crystal, space group, method, min. optical phonon freq. at Γ (imag. as negative) [cm^-1]
BaAgF5, P-1, SevenNet-l3i5 (machine-learned potential), 43.82